Calculated properties

wurtzite AlN (space group P63mc), Si on Al's site next to a vacancy of N, charge -3, spin 1/2, about Cs symmetry, nucleus: Al with 3 N at 1.91 to 1.93 Å and 1 Si at 2.33 Å, 2.33 Å from the atom with the most spin, mean of 2 alike by DD-PBE0 on HSE06 geometries => quadrupole coupling eQVzz/h of ²⁷Al -7.21 MHz, net spin on the atom (in its Voronoi cell) 0.102 electrons